DFT results

a single W adatom on the Rh(111) surface was studied in PBEsol, where its adatom–Rh bond length (shortest) at the lowest-barrier diffusion transition state equals 2.23 Å, its perpendicular height at the transition state for the most favourable hop, referenced to the clean surface's highest atom equals 1.63 Å, its Bader partial charge at the lowest-barrier hop's transition state equals 0.72 e and its unsigned Hirshfeld spin moment of the adatom in the transition state for the easiest hop equals 0.00 μB.